Simulation summary

Crystal & Space group & System & Method & Remark & Result \\
\hline
HfPtSe3Te & C2/m & - & LDA & doubtful: it includes the strain energy of another functional's geometry & formation energy -0.7 eV/atom \\
MgNi2O4 & I41/amd & Ga substituting for Mg, 1 in 4 & r2SCAN+rVV10 & - & substitution energy E$_{sub}$ 1.1 eV \\
Pd$_{4}$Cu$_{3}$Al$_{2}$ & P$\bar{3}$m1, trigonal & (10$\bar{1}$1)-oriented surface, 9.9 Å thick & EAM (force field) & - & surface formation energy 1.7 J m-2 \\
Hg$_{3}$SSe$_{2}$ & Cc, monoclinic & Zn$_\text{Hg}$ defect (site 3 of 3), substitution level 1/18 & r2SCAN+SOC & doubtful: it includes the strain energy of another functional's geometry & substitution energy E$_{sub}$ -1.1 eV \\
V$_{5}$W$_{4}$Ru & - & (101) thin film, approx. thickness: 9 Å, orientation: {510} (parent cubic basis) & HISS & - & computed band-gap energy 0.0 eV \\
ZrTiAg & - & (101) thin film, t ≈ 10 Å, outermost Ag atoms replaced with Zn & optB88-vdW & - & average DOS within approximately ±0.2 eV of the Fermi level 1.187 states/eV per atom; spin polarization around the Fermi energy 3.91 %; highest spin magnetic moment among all atomic sites 0.637 μB \\
silver orthotellurate & R$\bar{3}$, rhombohedral & (11$\bar{2}$0)-oriented surface, 5.1 Å thick & PBEsol & - & surface formation energy 0.5 J m-2 \\
σ-nickel pyrophosphate & - & (010)-oriented surface, 14.7 Å thick & HSE06 & not the ground state & computed band-gap energy 4.4 eV \\